Computed values

* ZrPtSTeSe2 (Cm): r2SCAN+D3(BJ) mean nearest-neighbour (NN) distance of selenium for a coordination number of 3 2.631 Å, mean nearest-neighbour (NN) distance of tellurium for a coordination number of 3 2.843 Å
* GaAlSSe2 (Cc): DFT (r2SCAN) mean nearest-neighbour (NN) distance of selenium for a coordination number of 3 2.443 Å
* ZrWSn2Se3S5 (P1): DFT (r2SCAN) mean nearest-neighbour (NN) distance of selenium for a coordination number of 3 2.720 Å
* SbScSe2Te (Cm): r2SCAN+D3(BJ) mean nearest-neighbour (NN) distance of selenium for a coordination number of 3 2.719 Å